DFT results

Q: What does DFT-r2SCAN give for MnBSi (P21/m)?
A: The calculated E_g is 0.00 eV.

Task: estimate the DFT-r2SCAN result for the Mg-Hf-Zr-Ni compound Mg4Hf3ZrNi8 (I4/mmm).
Answer: density 8.377 g/cm^3, mean distance to the closest neighbouring atom 2.667 Å, cell parameter a 8.817 Å, cell parameter along the c axis 6.087 Å, average distance from Zr to its 14 nearest neighbors 2.866 Å and average distance from Hf to its 14 nearest neighbors 2.852 Å